PBEsol gives CsRbNa2Cu2P2 (Pm, No. 6) an average distance between Cs and its 14 nearest neighbours of 3.706 Å and an average distance between Rb and its 14 nearest neighbours of 3.703 Å.
r²SCAN+SOC predicts that the (110) surface of LaPd2GeSb (P4/nmm) (8.9 Å film) (remark: doubtful: it includes the strain energy of another functional's geometry) has a γ_surf of 1.07 J/m^2.
BEEF-vdW predicts that the (001) surface of Cu2ZrTe3 (C2/m) (21.4 Å film) has a WF of 4.44 eV.
LDA predicts that the (101) surface of LaNi4Si2 (I4/mcm) (12.8 Å film) has a WF of 3.85 eV.